{"compound": "gas-phase dissociation V(vinyl)Cl3 → V(vinyl)Cl2 + Cl", "method": "B2GP-PLYP-D3(BJ)//ωB97X-D3(BJ)", "remark": "not checked against measurements", "energy required to break the bond at T = 0 K [eV]": 3.44}
{"compound": "fourth intermediate in the aqueous cleavage of the Si-N bond of Si(NH2)2-NH in the ring Si(NH2)2NH(SiH2NH)2 (a cluster model of silicon nitride) by water (helped by H3PO4)", "system": "3 further explicit waters, etchant at 1 mol/L, associative path; at this point: adduct", "method": "B3LYP-D4/C-PCM", "Si–N_LG distance (LG: leaving group) [Å]": 1.963, "Si–O bond distance (new bond) [Å]": 1.667, "angle between the newly bound group and the leaving group at the reaction center [deg]": 93}
{"compound": "Mg2Pb", "space_group": "Pnma", "system": "r2SCAN structure, axes b < a < c", "method": "GGA-PBEsol", "(ρ₀λ)_a, constant mean free path [×10⁻¹⁶ Ω m²]": 23.2, "(ρ₀λ)_b, constant mean free path [×10⁻¹⁶ Ω m²]": 19.9, "c-axis ρ₀λ figure of merit in the constant-mean-free-path approximation [×10⁻¹⁶ Ω m²]": 28.3, "ratio λ/⟨σ⟩ of mean free path to direction-averaged conductivity (constant λ) [×10⁻¹⁶ Ω m²]": 23.3}
{"compound": "*Al(CH3)Br2 → *Al(CH3)Br + *Br over Mo(111)", "method": "rev-vdW-DF2", "remark": "this method missed its lab check", "forward activation barrier from the adsorbed reactant [eV]": 0.18, "TS energy vs. gas-phase reactant [eV]": -3.54}
{"compound": "CH2OH* → HCHO* + H* on the Si-terminated Mo5Si3(110) surface", "method": "r²SCAN+rVV10//rev-vdW-DF2", "remark": "the same calculation in rev-vdW-DF2 missed its lab check", "forward activation barrier from the adsorbed reactant [eV]": 0.78}
{"compound": "aqueous-phase scission of the germanium–oxygen bond in Ge(OH)F2-OGe(OH)3 (a molecular model for GeO2) by HCl", "system": "3 more waters included explicitly, 1 mol dm⁻³ etchant with its components already associated, proceeds associatively", "method": "LC-ωPBE-D3(BJ)/SMD//B3LYP-D4", "remark": "this method missed its lab check", "G(INT3, adduct) − G(separated reactants) at 25 °C [kJ mol⁻¹]": 1.6, "Gibbs free energy of the fourth transition state (Ge-O bond cleavage) relative to the separated reactants at 25 °C [kJ mol⁻¹]": 10.6, "relative free energy of the product complex (PC) at 25 °C, with the sum of the isolated reactants set to zero [kJ mol⁻¹]": -2.1}
{"compound": "amorphous HfO2 with 6.7 OH per nm²", "system": "reaction O-[C6H11]* + MoCl5 → O-MoCl4* + [C6H11]Cl at a full inhibitor layer of 3-hexyne (bound by hexyne + H* → C6H11*; 2.5 per nm²), 1.19 nm² cell", "method": "rev-vdW-DF2//r²SCAN+rVV10", "remark": "not checked against measurements; one patch of a glass that a learned potential made", "ΔEr for forming the adsorbed products from the non-interacting reactants [eV]": -1.06}
{"compound": "the gas-phase dissociative electron attachment e⁻ + LaCp2 → LaCp + Cp⁻", "method": "PBE0-D3(BJ)//ωB97X-D3(BJ)", "remark": "not checked against measurements; a ground state's spin is unsure", "thermodynamic threshold energy at 0 K [eV]": 2.45}
{"compound": "amorphous In-Ga-Zn oxide (In:Ga:Zn = 1:3:2)", "system": "Ga atom (neighbours O at 1.80, 1.87 and 1.90 Å; H at 1.64 Å; nearest metal Ga at 2.98 Å; 1.64 Å from the defect) at an O vacancy holding one H (charge 0; as H on metal; the missing O was bonded to 3 Ga; nearest metals Ga at 1.8 Å, Ga at 1.8 Å, Ga at 2.0 Å, Ga at 3.5 Å and Zn at 3.5 Å)", "method": "LAK on r²SCAN geometries", "remark": "not checked against measurements; a learned potential made the glass; it may ionize in a larger cell; the isotropic part lacks core polarization; this form is never the stable one in HSE06", "A_iso(⁶⁹Ga) [MHz]": 846, "⁶⁹Ga principal HFCC (smallest in magnitude) [MHz]": 809, "⁶⁹Ga hyperfine coupling Ayy (intermediate-magnitude principal value) [MHz]": 810, "largest-magnitude ⁶⁹Ga A-tensor principal component [MHz]": 918}
{"compound": "RhSi", "space_group": "P213, #198", "system": "chlorine displaced off-center from the rhodium lattice site", "method": "r²SCAN", "ΔV_rel, 216-site supercell [Å^3]": 10.0, "nearest defect atom–Si distance [Å]": 2.32, "off-center displacement of the Cl defect atom [Å]": 0.73, "Bader charge of the Cl defect atom [e]": -0.97}
{"compound": "Si-substituted InAs (F-43m, 3.7% Si occupancy on the In site, 6.6×10²⁰ cm⁻³)", "system": "regular array of uncharged dopant atoms, r2SCAN+rVV10-optimized cell of the undoped host, spin-orbit effects omitted", "method": "HSE06 on r²SCAN geometries", "remark": "this method missed its lab check; the sampled k-points may miss some valleys", "electron conductivity effective mass [m0]": 0.245, "unscreened plasma energy ħω_p [eV]": 1.92}
{"compound": "AlH3Cl* + TaCl4* → TaHCl4* + AlH2Cl* step on the (110) surface of Al3Ta with Al termination", "method": "harmonic transition-state theory on RPBE//rev-vdW-DF2", "remark": "the program warned about an electronic state; a lower path, on which other bonds change too, may exist", "log10 k_fwd (s⁻¹ per site, unit coverages) at 200 °C": 2.1, "log10 k_fwd (s⁻¹ per site, unit coverages) at 300 °C": 4.0, "log10 k_fwd (s⁻¹ per site, unit coverages) at 400 °C": 5.4}
{"compound": "gaseous CF3I", "system": "name: trifluoroiodomethane", "method": "CCSD(T)//ωB97X-D3(BJ)", "remark": "not checked against measurements; spin-contaminated", "anion vertical detachment energy [eV]": 2.64}
{"compound": "hydrogen–vacancy complex (one H in V_O) in amorphous InGaZnO4 quenched at a rate of 3 K ps⁻¹", "system": "site mean", "method": "DD-PBE0", "remark": "a learned potential made the glass; not checked against measurements; leaves out levels buried in the valence band, so may be too shallow; some of its traps are shallow in r2SCAN, and may ionise in a larger cell", "Ed − EC (filled KS defect level), q = -1 [eV]": -1.89}
{"compound": "InP", "space_group": "F-43m, #216", "system": "In-site Si in the core of the 30° In-core Shockley partial, Burgers vector 1/6⟨112⟩, line along ⟨110⟩, glide plane (111), core structure: glide set, with its core atoms paired along the line, one defect per 16.7 Å of line", "method": "r²SCAN", "remark": "this method missed its lab check in Si; includes the potential of a charged line, which depends on the cell", "dislocation binding energy of the defect with charge +1, positive if attractive [eV]": 0.71}
{"compound": "reaction SeCl(SH)(g) + e⁻ → SeCl(g) + SH⁺(g) + 2e⁻", "method": "ωB97M-V//ωB97X-D3(BJ)", "remark": "not checked against measurements", "thermodynamic threshold energy at 0 K [eV]": 12.74}
{"compound": "SiH3⁺ + I + 2e⁻ channel in electron ionization of gaseous SiH3I", "method": "r²SCAN-D4//ωB97X-D3(BJ)", "remark": "not checked against measurements", "thermodynamic threshold energy at 0 K [eV]": 11.37}
{"compound": "aqueous Ge–O bond hydrolysis in the SiGe oxide cluster model Ge(OH)2F-OSiH3", "system": "in neat water with 3 additional explicit waters, associative route", "method": "LC-ωPBE-D3(BJ)/SMD//B3LYP-D4", "remark": "this method missed its lab check; the change with temperature is unreliable", "log10 of the reaction rate per bond in 1/s from the Eyring equation for pure water at 80 °C": 7.1, "log10 of the reaction rate per bond in 1/s from the Eyring equation for pure water at 160 °C": 6.6}
{"compound": "Pt(111) surface carrying 5.0 adsorbed chlorine atoms per nm², with no termination before adsorption", "system": "in-plane supercell area: 0.80 nm2", "method": "r²SCAN+rVV10", "remark": "r2SCAN+rVV10's magnetism here may be an artefact", "mean net atomic charge (Bader) before modification, surface Pt that gains 1 added Cl neighbors [e]": -0.05, "post-modification mean Bader charge of surface Pt bound to 1 added Cl [e]": 0.11, "pre-modification average Pt–Pt back-bond distance (bonds that remain unbroken) at surface Pt sites that bind 1 added Cl [Å]": 2.782, "final mean length of surviving Pt–Pt back bonds at surface Pt coordinated by 1 added Cl [Å]": 2.790}
{"compound": "β-Si3N4(0001) with 6.0 NH2/nm² and 6.0 NH/nm²", "system": "band of the bend of NH bonded to two Si (mixed with the wag of NH2 bonded to Si; the lower in wavenumber of 2 such; one mode per cell) at the reacting site after the step N-H* + MoCl5 → N-MoCl4* + HCl, slab model with a cell area of 1.5 nm²", "method": "GGA-PBEsol", "remark": "such values missed their lab check in r2SCAN+rVV10; the product may have lower forms; less sure, as it couples to atoms that were held", "ν̃_harm [1/cm]": 701}
{"compound": "single F-for-O substitution in an amorphous oxide with cation composition In:Ga:Zn = 10:1:1", "system": "O site originally coordinated by two Ga at 1.86 and 1.87 Å and one Zn at 1.97 Å", "method": "DD-PBE0", "remark": "a learned potential made the glass; not checked against measurements; one site in one model", "V_O filling energy per ½F2 (charge 0 vacant, +1 occupied, εF at the CBM, negative if energy is released) [eV]": -5.08, "V_O filling energy per ½F2 (charge +2 vacant, +1 occupied, εF at the CBM, negative if energy is released) [eV]": -3.76}
{"compound": "bulk crystalline NiCl2", "space_group": "R-3m", "system": "etch reaction NiCl2(s) + PF3(g) → NiCl2(PF3)(g)", "method": "HSE06-D3(BJ)//r²SCAN+rVV10", "remark": "only r2SCAN+rVV10 has a lab check's verdict; another spin state is close in energy", "overall reaction energy per atom removed [eV]": 1.98}
{"compound": "gas-phase reaction Si(CH3)3(OH) → Si(CH3)2(O) + CH4", "method": "PBE0-D3(BJ)", "transition-state imaginary frequency, given as a positive number [1/cm]": 1418, "length of the breaking O-H bond in the transition state [Å]": 1.418, "length of the breaking Si-C bond in the transition state [Å]": 2.15, "C-H bond length in the transition state (forming bond) [Å]": 1.333}
{"compound": "gaseous ScCl3(NCMe)", "system": "name: (acetonitrile)trichloroscandium", "method": "ωB97M-V//ωB97X-D3(BJ)", "remark": "not checked against measurements", "first vertical ionization energy [eV]": 10.61, "adiabatic ionisation energy [eV]": 9.77, "vertical electron affinity [eV]": 0.19, "electron affinity E(optimized neutral) − E(optimized anion) [eV]": 1.31, "anion vertical detachment energy [eV]": 2.84}
{"compound": "aqueous cleavage of the Si-O bond of Si(OSiH3)2(SiH3)-OSiH3 (a cluster model of silicon's native oxide) by HF with H3O⁺", "system": "3 more waters included explicitly, 1 mol dm⁻³ etchant with its components already associated, proceeds associatively", "method": "r²SCAN-D4/SMD//B3LYP-D4", "remark": "this method missed its lab check; the change with temperature is unreliable", "decadic logarithm of the Eyring–Polanyi rate per bond in s⁻¹ at 80 °C with the pre-formed etchant complex at 1 mol dm⁻³": 1.9}
{"compound": "amorphous oxide with a metal composition of In:Ga:Zn = 5:1:3", "system": "O atom (bonded to 3 In; to 3 In and 1 Zn without the defect; 1.67 Å from the defect) at interstitial H (charge +1; as a hydroxyl; nearest metals Zn at 2.2 Å, Ga at 2.4 Å, In at 2.5 Å, In at 2.8 Å and In at 2.9 Å)", "method": "r²SCAN", "remark": "such values missed their lab check; a learned potential made the glass", "¹⁷O QCC (C_Q) [MHz]": 3.78, "η (EFG)": 0.71}
{"compound": "fcc Rh Σ5(001) twist GB with Cu solute", "system": "areal solute density 1.38 atoms/nm²", "method": "r²SCAN", "remark": "this method missed its lab check", "ΔE_seg of the lowest-energy segregation site vs. the most stable bulk Rh site (negative = favourable) [eV]": -0.21}
{"compound": "the reaction 2 NiCp2(g) + 3 SiH2Cl2(g) → Ni2Si(s) + 4 CpH(g) + 2 SiCl2(g) + 2 HCl(g)", "method": "r²SCAN+rVV10//rev-vdW-DF2", "remark": "this method missed its lab check, putting depositions too far uphill", "reaction energy (electronic) [eV]": 2.30, "reaction Gibbs energy at 200 °C with all gaseous species at partial pressures of 1 bar [eV]": 0.25, "reaction Gibbs energy at 300 °C with all gaseous species at partial pressures of 1 bar [eV]": -0.19, "reaction Gibbs energy at 400 °C with all gaseous species at partial pressures of 1 bar [eV]": -0.61}
{"compound": "the Σ19 (331)[1-10] symmetric tilt grain boundary in fcc Au", "method": "RPBE", "remark": "not checked against measurements", "work of separation [J/m^2]": 0.96}
{"compound": "SiO2/Si(110)", "system": "Si atom (bonded to 3 Si at 2.35 to 2.40 Å; 2.2 Å from the defect's centre; 4.6 Å into the Si from the interface) at a Si vacancy (charge -1; spin moment 1 μB; 4.8 Å into the Si from the interface) in a stack", "method": "r²SCAN ΔSCF on HSE06 geometries", "remark": "atoms' shifts narrowly missed their lab check; one small model of the interface; the mean of any spin-split line; includes a move of the unpaired electrons, which photoemission may not show; the frozen core made Si's shifts 12% too large in test molecules", "BE(Si 2p) − mean BE(Si 2p inside defect-free Si) [eV]": -0.92}
{"compound": "third transition state in the aqueous cleavage of the B-N bond of B(OH)2-NHB(NH2)2 (a cluster model of boron nitride) by water", "system": "3 further explicit waters, in pure water, associative path; at this point: B-N breaks", "method": "B3LYP-D4/C-PCM", "B–N_LG distance (LG: leaving group) [Å]": 2.074, "magnitude of the imaginary wavenumber [1/cm]": 273}
{"compound": "zincblende BN", "system": "B_i, charge 0, spin 1/2, about C2v symmetry, nucleus: N with 3 B at 1.28 to 1.43 Å, with the most spin", "method": "r²SCAN on HSE06 geometries", "¹⁴N NQCC [MHz]": -2.53, "net unpaired spin inside the atomic Voronoi polyhedron [electrons]": 0.467}